Within HSE06 on r2SCAN+rVV10 geometries, Zn-Ta codoped zincblende GaN with 16.7% and 8.33% of the cations replaced, respectively (stress-free, Ga₃₆Zn₈Ta₄N₄₈ SQS supercell, one configuration) (remark: not checked against measurements) is found to have an energy above the wurtzite phase of 68.7 meV per formula unit.
La-substituted Al₀.₆₇Sc₀.₃₃N in the zinc blende structure, with a La cation site fraction of 4.17% (stress-free, Al₃₀Sc₁₆La₂N₄₈ SQS supercell, one configuration) was studied in HSE06 on r2SCAN+rVV10 geometries (remark: not checked against measurements), where its energy above the wurtzite phase equals 124.8 meV per formula unit.
cubic rocksalt (B1) AlN with zinc and silicon substituting 25% and 25% of the cations, respectively (stress-free, Al₂₄Zn₁₂Si₁₂N₄₈ SQS supercell, one configuration) was studied in DFT (r2SCAN) (remark: the same calculation in r2SCAN+rVV10 missed its lab check), where its energy above the wurtzite phase equals 612.1 meV per formula unit.
planar-constrained hexagonal h-Al₀.₈₃Sc₀.₁₇N with 8.33% of the cations replaced by Y (stress-free, Al₃₆Sc₈Y₄N₄₈ SQS supercell, one configuration) was studied in DFT (PBEsol) (remark: not checked against measurements), where its energy above the wurtzite phase equals 112.4 meV per formula unit.
Within r2SCAN+rVV10, Sc-substituted AlN in the zinc blende structure, with a Sc cation site fraction of 8.33% (stress-free, Al₄₄Sc₄N₄₈ SQS supercell, one configuration) (remark: not checked against measurements) is found to have an energy above the wurtzite phase of 60.4 meV per formula unit.
Within HSE06 on r2SCAN+rVV10 geometries, Al₀.₆₇Sc₀.₃₃N:Ca,Si (4.17 and 4.17 cat%, respectively), layered hexagonal structure with the layers fixed flat (stress-free, Al₂₈Sc₁₆Si₂Ca₂N₄₈ SQS supercell, one configuration) (remark: not checked against measurements) is found to have an energy above the wurtzite phase of 84.7 meV per formula unit.
planar-constrained hexagonal h-GaN with 8.33% of the cations replaced by Nd (stress-free, Ga₄₄Nd₄N₄₈ SQS supercell, one configuration) was studied in HSE06 on r2SCAN+rVV10 geometries (remark: not checked against measurements), where its energy above the wurtzite phase equals 431.1 meV per formula unit.
NaCl-type Al₀.₆₇Sc₀.₃₃N with Gd substituting 12.5% of the cations (stress-free, Al₂₆Sc₁₆Gd₆N₄₈ SQS supercell, one configuration) was studied in r2SCAN+rVV10 (remark: this method missed its lab check), where its energy above the wurtzite phase equals 166.1 meV per formula unit.